DFT-HSE06 gives Al4Y6CdMg (P4/mmm) (SL with (m, n) = (2, 2)) an enthalpy of formation of -0.43 eV/atom.
r²SCAN+rVV10 gives Cr4BC (P4/nbm) (1 + 1 superlattice) an enthalpy of formation of -0.04 eV/atom.
TPSS gives cubic perovskite NbCaO3 (Pm-3m) (remark: doubtful: it includes the strain energy of another functional's geometry) an enthalpy of formation of -2.79 eV/atom.
MACE-MPA-0 (machine-learned potential) predicts that IrCo3TaNb (R3m) has an enthalpy of formation of -0.28 eV/atom.
MACE-MPA-0 (machine-learned potential) predicts that CdTi (P4/nmm) has an enthalpy of formation of -0.06 eV/atom.
DFT-PBEsol gives In4CuNiCo2 (Pmm2) an enthalpy of formation of 0.04 eV/atom.
DFT-HSE06 predicts that PtNiTiSc3 (Pmma) (SL with (m, n) = (2, 2)) has an enthalpy of formation of -0.58 eV/atom.
PET-OMat-S (machine-learned potential) predicts that ZnAg2BaSi (Imm2) has an enthalpy of formation of -0.16 eV/atom.
MS0 predicts that CdSbP (R3m) (remark: doubtful: it includes the strain energy of another functional's geometry) has an enthalpy of formation of 0.23 eV/atom.
DFT (LDA) gives laitakarite (Bi4Se2S) (remark: doubtful: it includes the strain energy of another functional's geometry) an enthalpy of formation of -0.27 eV/atom.
DFT-r2SCAN gives NbTaMg2Ca2N6 (P1) (SL with (m, n) = (2, 2)) an enthalpy of formation of -1.32 eV/atom.
BLYP predicts that Zr4Co4NiPd (Pmmn) (2 + 2 superlattice) (remark: doubtful: it includes the strain energy of another functional's geometry) has an enthalpy of formation of -0.36 eV/atom.
r²SCAN-L gives SnNi6Sb (P-3m1) (SL with (m, n) = (2, 2)) (remark: doubtful: it includes the strain energy of another functional's geometry) an enthalpy of formation of -0.12 eV/atom.
DFT-PBEsol gives Al3ZrHf (C2) (SL with (m, n) = (4, 4)) an enthalpy of formation of -0.48 eV/atom.
r²SCAN+rVV10 predicts that NbTaGa (P63/mmc) (remark: doubtful: it includes the strain energy of another functional's geometry) has an enthalpy of formation of -0.23 eV/atom.
DFT-r2SCAN predicts that Ir2CoSi2 (P-3m1) has an enthalpy of formation of -0.58 eV/atom.
DFT-r2SCAN predicts that Co3Ti (I4/mmm) (remark: doubtful: it includes the strain energy of another functional's geometry) has an enthalpy of formation of -0.15 eV/atom.
DFT-HSE06 predicts that BiHg2SbAs2 (Pc) (SL with (m, n) = (2, 2)) (remark: doubtful: it includes the strain energy of another functional's geometry) has an enthalpy of formation of 0.08 eV/atom.
MS0 gives ordered Mo0.25W0.75 (Immm) (remark: doubtful: it includes the strain energy of another functional's geometry) an enthalpy of formation of -0.01 eV/atom.
DFT (LDA) predicts that AlScTe2 (P-6m2) (SL with (m, n) = (2, 2)) (remark: doubtful: it includes the strain energy of another functional's geometry) has an enthalpy of formation of -0.70 eV/atom.
RPA@PBEsol gives Ir3Co3Ti2 (R-3m) (SL with (m, n) = (1, 1)) (remark: doubtful: it includes the strain energy of another functional's geometry) an enthalpy of formation of -0.44 eV/atom.
DFT-HSE06 gives In2Zn2Ca2Ba (R-3m) (remark: doubtful: it includes the strain energy of another functional's geometry) an enthalpy of formation of -0.37 eV/atom.
LAK predicts that Cs2Cd2SbBi (P4mm) (remark: doubtful: it includes the strain energy of another functional's geometry) has an enthalpy of formation of -0.45 eV/atom.
DFT-r2SCAN predicts that YGaGe (P2/m) (1 + 1 superlattice) has an enthalpy of formation of -0.69 eV/atom.